Simulation summary

DFT (r2SCAN) gives Zn4HgSeTe4 (P1) a calculated VBM–CBM gap of 1.17 eV.